Simulation summary

1. PtSSe (space group P-3m1): rev-vdW-DF2 mean density of states in a window of roughly ±0.2 eV centred on E_F 0.173 states/eV per atom
2. Sn4CuAuPd2, slab model of the (10-10) surface, about 11 Å thick, with Sb for the outermost Sn: HSE mean density of states in a window of roughly ±0.2 eV centred on E_F 0.383 states/eV per atom
3. Ir2Rh (space group P4/mmm), (101) surface, 10.5 Å film: GGA-PBEsol mean density of states in a window of roughly ±0.2 eV centred on E_F 1.173 states/eV per atom
4. Sc8FeCu2 (space group C2/m), (110) surface, 13.4 Å film: HSE mean density of states in a window of roughly ±0.2 eV centred on E_F 0.515 states/eV per atom